Calculated properties

hybrid DFT (HSE06) run on Fe₃Pt₂Co₃ [R-3m] finished: net magnetic moment = 2.10 μB per atom
DFT (r2SCAN) run on PdPt2PTe [P21/m] finished: density = 11.82 g/cm³, mean distance to the nearest neighbour = 2.356 Å, lattice constant a = 6.126 Å, lattice constant b = 3.858 Å, lattice constant c = 7.787 Å, β of the conventional cell = 90.92 °